Computed values

When Zr₂Al₃(1 1 0) (space group P4/m) (t_film = 14.0 Å) is calculated with HSE, the average DOS within approximately ±0.2 eV of the Fermi level is 0.504 states/eV per atom.

When L21 MnRh₂Al(1 1 0) (t_film = 6.3 Å) is calculated with HSE, the average DOS within approximately ±0.2 eV of the Fermi level is 0.364 states/eV per atom and the largest single-site spin moment (m_max) is 4.395 Bohr magnetons.

When Nb₈V₂Mo(0 0 1) (space group C2/m) (t_film = 10.6 Å) is calculated with r2SCAN+D3(BJ), the average DOS within approximately ±0.2 eV of the Fermi level is 1.261 states/eV per atom.

When Co4PtAl5 (space group P4/mmm) is calculated with optB86b-vdW+SOC, the average DOS within approximately ±0.2 eV of the Fermi level is 0.348 states/eV per atom.